Computed values

two-atom system of uncharged Li and Ir in free space, lowest-energy electronic solution found, vs. two non-interacting atoms; scalar-relativistic LDA (remark: not checked against measurements; lacks spin-orbit coupling, which matters here); V(r = 1.3 Å): 4.576 eV; V(r = 1.4 Å): 2.077 eV; V(r = 1.5 Å): 0.481 eV; V(r = 1.6 Å): -0.566 eV; V(r = 1.8 Å): -2.106 eV; V(r = 2 Å): -2.908 eV
two-atom system of uncharged Li and Cs in free space, lowest-energy electronic solution found, vs. two non-interacting atoms; scalar-relativistic LDA (remark: not checked against measurements); V(r = 1.4 Å): 12.47 eV; V(r = 1.5 Å): 8.948 eV; V(r = 1.6 Å): 6.447 eV; V(r = 1.8 Å): 3.430 eV; V(r = 2 Å): 1.885 eV; V(r = 2.2 Å): 1.003 eV
single gas-phase pair of neutral Ar atoms, lowest-energy electronic solution found, vs. two non-interacting atoms; scalar-relativistic Hartree-Fock (remark: the same calculation in r2SCAN missed its lab check on noble gases' repulsion below 80 eV); V(r = 0.45 Å): 1038.1 eV; V(r = 0.5 Å): 787.5 eV; V(r = 0.6 Å): 488.8 eV; V(r = 0.7 Å): 325.2 eV; V(r = 0.8 Å): 221.6 eV; V(r = 0.9 Å): 147.1 eV
two-atom system of uncharged Li and In in free space, lowest-energy electronic solution found, vs. two non-interacting atoms; scalar-relativistic CCSD(T) (remark: not checked against measurements); V(r = 0.35 Å): 862.9 eV; V(r = 0.4 Å): 609.2 eV; V(r = 0.45 Å): 443.7 eV; V(r = 0.5 Å): 332.8 eV; V(r = 0.6 Å): 200.4 eV; V(r = 0.7 Å): 125.8 eV
two-atom system of uncharged Ag and Cd in free space, lowest-energy electronic solution found, vs. two non-interacting atoms; scalar-relativistic Hartree-Fock (remark: not checked against measurements); V(r = 1.4 Å): 50.37 eV; V(r = 1.5 Å): 32.93 eV; V(r = 1.6 Å): 21.56 eV; V(r = 1.8 Å): 9.250 eV; V(r = 2 Å): 3.922 eV; V(r = 2.2 Å): 1.596 eV
two-atom system of uncharged Sc and Te in free space, lowest-energy electronic solution found, vs. two non-interacting atoms; scalar-relativistic Hartree-Fock (remark: not checked against measurements); V(r = 0.25 Å): 11157.3 eV; V(r = 0.3 Å): 7233.9 eV; V(r = 0.35 Å): 4880.6 eV; V(r = 0.4 Å): 3431.5 eV; V(r = 0.45 Å): 2499.7 eV; V(r = 0.5 Å): 1870.8 eV
two-atom system of uncharged As and Zr in free space, lowest-energy electronic solution found, vs. two non-interacting atoms; scalar-relativistic LDA (remark: not checked against measurements); V(r = 2.2 Å): -4.984 eV
two-atom system of uncharged C and Re in free space, lowest-energy electronic solution found, vs. two non-interacting atoms; scalar-relativistic CCSD(T) (remark: not checked against measurements; lacks spin-orbit coupling, which matters here); V(r = 0.8 Å): 124.9 eV; V(r = 0.9 Å): 71.16 eV; V(r = 1 Å): 39.32 eV; V(r = 1.1 Å): 20.33 eV; V(r = 1.2 Å): 8.923 eV; V(r = 1.3 Å): 2.067 eV
two-atom system of uncharged Cr and Bi in free space, lowest-energy electronic solution found, vs. two non-interacting atoms; scalar-relativistic r2SCAN (remark: not checked against measurements; lacks spin-orbit coupling, which matters here); V(r = 1.1 Å): 133.9 eV; V(r = 1.2 Å): 89.60 eV; V(r = 1.3 Å): 59.39 eV; V(r = 1.4 Å): 39.67 eV; V(r = 1.5 Å): 26.14 eV; V(r = 1.6 Å): 17.15 eV
two-atom system of uncharged Pd and La in free space, lowest-energy electronic solution found, vs. two non-interacting atoms; scalar-relativistic CCSD(T) (remark: not checked against measurements); V(r = 0.6 Å): 1941.0 eV; V(r = 0.7 Å): 1124.8 eV; V(r = 0.8 Å): 693.8 eV; V(r = 0.9 Å): 431.7 eV; V(r = 1 Å): 265.3 eV; V(r = 1.1 Å): 162.7 eV
two-atom system of uncharged Si and Ru in free space, lowest-energy electronic solution found, vs. two non-interacting atoms; scalar-relativistic MP2 (remark: not checked against measurements); V(r = 0.5 Å): 1157.1 eV; V(r = 0.6 Å): 659.4 eV; V(r = 0.7 Å): 400.7 eV; V(r = 0.8 Å): 251.3 eV; V(r = 0.9 Å): 157.6 eV; V(r = 1 Å): 96.41 eV
an isolated pair of neutral Li and Bi atoms, lowest electronic state found, relative to the separate atoms; scalar-relativistic Hartree-Fock (remark: not checked against measurements); V(r = 0.125 Å): 10164.1 eV; V(r = 0.15 Å): 7209.9 eV; V(r = 0.2 Å): 4024.6 eV; V(r = 0.25 Å): 2507.2 eV; V(r = 0.3 Å): 1669.5 eV; V(r = 0.35 Å): 1151.7 eV